First-principles data

We ran r2SCAN+rVV10 on the (100) surface of Fr2VOF5 [I4mm] (12.7 Å film) and found that its EA is 4.6 eV.
When Hf₂CN₄(112̄0) surface [P3̄m1, trigonal] (8.8 Å slab) is calculated with HISS+SOC, the EA is 2.5 eV.
When the (110) surface of PbPo [Fm-3m] (11.6 Å film) is calculated with hybrid DFT (HSE06), the EA is 4.3 eV.
When In₂Ga₂STe₃(112̄0) surface [R3m, rhombohedral] (6.2 Å slab) is calculated with HISS, the EA is 4.2 eV.
We ran r2SCAN+rVV10 on CoGeTe(0 0 1) surface [Pbca, orthorhombic] (16.5 Å slab) and found that its EA is 4.8 eV.
We ran DFT-LDA on a nanosheet of ZnTe [R3̄m, rhombohedral] (1 ML) and found that its EA is 3.8 eV. As measured, ZnTe (F-43m) has an electron affinity of 3.5 eV (approximate value).
We ran HSEsol on the (100) surface of Ba3SiCl2 [Immm] (4.7 Å film) and found that its EA is 1.7 eV.
We ran rev-vdW-DF2 on a nanosheet of WMoTe₃Se (remark: doubtful) and found that its EA is 3.8 eV.
When Al₅PSb₄(1 0 0) surface [I4̄, tetragonal] (19.0 Å slab) is calculated with DFT (r2SCAN), the EA is 4.4 eV.
When the (100) surface of CaGa2SiN4 [I-42m] (12.3 Å film) is calculated with HISS+SOC, the EA is 4.5 eV.
We ran DFT (r2SCAN) on FrK₂NbO₄(1 0 0) surface [I4̄2m, tetragonal] (13.0 Å slab) and found that its EA is 2.0 eV.
We ran DFT-LDA on S_Cl in a sheet of LiO₂Cl (1/8 substitution) (remark: doubtful) and found that its EA is 2.8 eV.
We ran DFT (PBEsol) on SrMg₂O₃(1 0 0) surface [Immm, orthorhombic] (10.0 Å slab) and found that its EA is 2.1 eV.
When MgVO₃(0 1 0) surface [Cmcm, orthorhombic] (5.1 Å slab) is calculated with HSE12s, the EA is 3.2 eV.
We ran SCAN on the (110) surface of RbAuC2 [P4/mmm] (6.3 Å film) and found that its EA is 2.5 eV.
When a nanosheet of ScPS₄ [P1̄, triclinic] (2 layers thick) is calculated with DFT-LDA, the EA is 4.8 eV.
When KNa₂P(1 1 0) surface [Fm3̄m, cubic] (10.1 Å slab) is calculated with LAK, the EA is 2.1 eV.
We ran DFT-LDA on SrCuAs(112̄0) surface [P6̄m2, hexagonal] (8.3 Å slab) and found that its EA is 3.2 eV.
When a nanosheet of Sb₂SSeTe is calculated with hybrid DFT (HSE06) (remark: doubtful: the cell's symmetry or starting geometry may have kept it from a lower structure), the EA is 4.8 eV.
We ran DFT-LDA on a sheet of BiSb3Se4Te2 [Cm] (1 layer) and found that its EA is 4.9 eV.
We ran vdW-DF-C09 on CdZnS₂(1 0 0) surface [Pmn2₁, orthorhombic] (5.9 Å slab) and found that its EA is 3.7 eV.
We ran DFT (r2SCAN) on the (11-20) surface of Zn3S2Se [P3m1] (5.8 Å film) and found that its EA is 3.4 eV.
When the (11-20) surface of CdHg2ZnS4 [P3m1] (10.1 Å film) is calculated with GAM, the EA is 4.4 eV.
We ran DFT (PBEsol) on Pb₅Sn₂S₇(0 0 1) surface [P1̄, triclinic] (9.2 Å slab) and found that its EA is 4.0 eV.